Calculated properties

1. amorphous SiO2 with 1.4 free OH per nm², etch step (*O)SiF3 + HF(g) + H2O(g) → *OH + H2O(g) + SiF4(g) (HF breaking the last Si-O back bond, with H2O as the proton's relay; once the site has reacted with 2 HF), at the Si that starts bonded to F at 1.56, F at 1.57, F at 1.58 and O at 1.59 Å, whose 1.59 Å bond breaks, 1.45 nm² cell: transition-state theory on HSE06-D3(BJ)//r2SCAN+rVV10 with a CCSD(T) cluster correction (remark: r2SCAN+rVV10 missed its lab check on barriers; one patch of a glass that a learned potential made; one site of one small amorphous model; the products lie above the transition state; the surface is metastable, as it has a lower form) log10 k (k in s⁻¹, reaction from the adsorbed state, 25 °C) 1.9, log10 k (k in s⁻¹, reaction from the adsorbed state, 250 °C) 5.8, log10 k (k in s⁻¹, reaction from the adsorbed state, 600 °C) 7.8